Computed values

DFT-HSE06 gives Ca1 Ge1 Pd1 Si2 [I4mm, No. 107] a calculated band gap of 0.0 eV.